First-principles data

When the Ge_Si defect (site 3 of 4) in SiO₂ (space group P2₁/c) (1 in every 16 substituted) is calculated with rev-vdW-DF2 (remark: doubtful: it includes the strain energy of another functional's geometry), the substitution energy is 3.77 eV. When the Va_Te⁰ defect in USbTe (space group P4/nmm) (24-atom supercell, elemental reference states) is calculated with r2SCAN meta-GGA (remark: doubtful: it includes the strain energy of another functional's geometry), the defect formation enthalpy ΔHf is 3.45 eV.